vdW-DF-cx predicts that YNiAl in P-62m has an enthalpy of formation of -0.62 eV/atom.